Calculated properties

compound; space group; case; method; EA [eV]
Cd2Zn3STe4; R3m; (11-20) surface, 6.5 Å film; DFT-LDA; 3.9
In2SrP2(11-20) surface; No. 166; 4.1 Å thick film; HSEsol; 2.5
Na2Cu2ZrS4; C2/m; (001) surface, 13.0 Å film; mBEEF; 2.6
ordered In0.2Ga0.8As0.2Sb0.8(100) surface; No. 44; 6.5 Å thick film; HISS+SOC; 4.5
orthorhombic CaGeO3 perovskite(001) surface; -; 5.3 Å thick film; DFT-LDA; 2.9
AuAsO4(100) surface; No. 82; 12.1 Å thick film; TASK; 6.0
Zn3S2Se(110) surface; No. 36; 11.3 Å thick film; vdW-DF2; 4.2
ordered Ga0.25Al0.75As0.25Sb0.75(11-20) surface; No. 156; 8.5 Å thick film; sX-LDA; 4.0
CdI2-type HfSe2; -; two-dimensional (2D) nanosheet, 2L; LDA+SOC; 5.3
CaZrO3; Cmcm; (010) surface, 5.2 Å film; HSE; 1.2
InSbSnS(11-20) surface; No. 160; 9.5 Å thick film; HSE; 3.8
NaO2Cl(100) surface; No. 15; 14.5 Å thick film; TASK; 1.4